Calculated properties

[HSE06-D3//r2SCAN+rVV10] WCl5 adsorbed on bare In0.5Ga0.5As(110), coverage 0.69 per nm², intact (remark: the same calculation in r2SCAN+rVV10 missed its lab check; the gap nearly closes, so it's sensitive to the cell and method; the alloy is an ordered stand-in): adsorption energy E_ads (negative = exothermic) = -2.20 eV
[optB88-vdW//rev-vdW-DF2] NO adsorbed on Ru(0001) precovered with trimethylenemethane at 2.9 per nm², 1.02 nm² cell, tmm: trimethylenemethane (remark: the same calculation in rev-vdW-DF2 missed its lab check on clean surfaces): E_ads (negative if bound) = -2.75 eV, ΔE_ads relative to the clean surface (positive = weaker adsorption) = 0.04 eV